DFT results

CsLi2LaI6 (R3)
functional: rSCAN
remark: doubtful: it includes the strain energy of another functional's geometry
formation energy: -1.72 eV per atom

HfAlSi (P3_212)
functional: r2SCAN
formation energy: -0.28 eV per atom

KAuF6 (R-3m)
functional: HSE06
formation energy: -1.52 eV per atom

YScO3 (P2_1/m)
functional: r²SCAN+rVV10
formation energy: -3.84 eV per atom